DFT results

Task: estimate the r2SCAN result for hexagonal Sr2Ru12P7 in No. 174.
Answer: interband contribution to ε2 at 3 eV 16 and interband contribution to ε2 at 5 eV 7.9

Q: What does r2SCAN give for rhombohedral La2Ni15Au2 in No. 166?
A: The Ni–Ni nearest-neighbor distance is 2.41 angstrom, the minimum nickel–gold bond distance d_min is 2.56 angstrom and the minimum lanthanum–gold bond distance d_min is 2.96 angstrom.

When K2SnCl6 (Fm-3m) is measured, the formation enthalpy is -1518 kJ/mol (single crystal, 298 K).
Q: What does r2SCAN+rVV10 give for monoclinic K2SnCl6?
A: The ΔHf is -1.79 eV/atom.

Task: estimate the r2SCAN+rVV10 result for rhombohedral CuSbS3 in No. 148.
Answer: 15 component of the elastic stiffness tensor in Voigt notation -3.0 GPa